Calculated properties

crystal & symmetry & system & functional & remark & result \\
\hline
rutile vanadium(IV) oxide & P42/mnm & (001) surface, 7.1 Å film & DFT-LDA & - & density of states within about 0.2 eV of the Fermi level 0.619 states/eV per atom; spin polarisation near the Fermi level 46.22 %; largest spin moment on one atom 0.748 μB \\
tetragonal indium lead telluride InPbTe2 & P4/mmm & - & DFT-LDA & - & density of states within about 0.2 eV of the Fermi level 0.404 states/eV per atom; mean Fermi velocity 5.712 10⁵ m/s \\
L12 AuCu3 & Pm-3m & (111) surface, 11.0 Å film & GGA-PBE & doubtful & density of states within about 0.2 eV of the Fermi level 0.388 states/eV per atom \\
ordered W0.8Mo0.2 & - & thin film exposing the (100) face, about 13 Å thick ({211} on the underlying cubic axes), with Ru for the outermost W & GGA-PBEsol & - & density of states within about 0.2 eV of the Fermi level 0.918 states/eV per atom \\
WC & Cmcm & (001) surface, 7.4 Å film & GGA-PBE & - & density of states within about 0.2 eV of the Fermi level 0.571 states/eV per atom \\
L12 In3Y & - & (111) surface, 10.5 Å film & GGA-PBEsol & doubtful & density of states within about 0.2 eV of the Fermi level 0.484 states/eV per atom \\
ZrCuSi2 & P4/nmm & (100) surface, 3.7 Å film & GGA-PBEsol & - & density of states within about 0.2 eV of the Fermi level 0.673 states/eV per atom \\
fcc cobalt metal & - & (110) surface, 4.9 Å film & GGA-PBEsol & doubtful & density of states within about 0.2 eV of the Fermi level 3.426 states/eV per atom \\
tetragonal hafnium vanadium oxide HfVO4 & P-421m & (100) surface, 9.3 Å film & WC & doubtful & density of states within about 0.2 eV of the Fermi level 0.189 states/eV per atom \\
hexagonal gallium monoselenide (GaSe) & P63/mmc & (10-10) surface, 13.1 Å film & GGA-PBEsol & - & density of states within about 0.2 eV of the Fermi level 0.353 states/eV per atom \\
orthorhombic ordered Hf0.6Zr0.4C & Immm & - & GGA-PBEsol & - & density of states within about 0.2 eV of the Fermi level 0.143 states/eV per atom \\
ZrVC2 & R-3m & (10-10) surface, 4.5 Å film & GGA-PBE & - & density of states within about 0.2 eV of the Fermi level 0.781 states/eV per atom \\